Simulation summary

compound & space group & case & functional & remark & result \\
\hline
Pd₅SbGe & P4/mmm, tetragonal & - & PBEsol+DMFT & - & largest persistent d-electron local moment in the paramagnet 0.020 Bohr magnetons; largest unscreened (instantaneous) d-shell local moment 0.712 Bohr magnetons; mass enhancement factor 1.030 \\
Cs₂AuAlH₆ (cesium gold aluminum hydride) & Cm, monoclinic & at the lattice parameters of Cs₂AuGaH₆ & r2SCAN & without LO-TO splitting & highest-frequency Γ mode without LO–TO splitting 2086 cm⁻¹ \\
Pd3Zn & R-3m & - & HSE06 & - & atomic volume 14.7 Å^3/atom \\
Ta2NiAl3 & P63/mmc & at 20 GPa & SOGGA & - & atomic volume 13.2 Å^3/atom \\
ZrTiGe (zirconium titanium germanide) & P4/nmm, tetragonal & - & vdW-DF2 & - & atomic volume 19.3 Å^3/atom \\
MgZn4SeTe4 & Imm2 & - & r2SCAN & - & atomic volume 28.2 Å^3/atom \\
InGa3SbAs3 & Amm2 & - & M06 & - & theoretical band gap 0.17 eV \\
RbAlO₂ (rubidium aluminate) & I4̄2d, tetragonal & - & PBEsol & - & hole effective mass (harmonic mean over directions) 1.804 m₀; shear modulus (VRH average) 30.61 GPa; Young's modulus (Voigt–Reuss–Hill average) 80.59 GPa; elastic tensor component C11 155.1 GPa; elastic tensor component C12 22.19 GPa \\